Simulation summary

According to HSEsol, Ti3Se2S2Cl4 [P2/m] has a calculated smallest direct band-gap energy Eg,dir of 0.49 eV, a D_calc of 3.31 g/cc and an energy relative to competing phases of 28 meV atom⁻¹.
At the r²SCAN level, LuScN2 [R-3m] shows a volume per atom of 12.3 Å3/atom.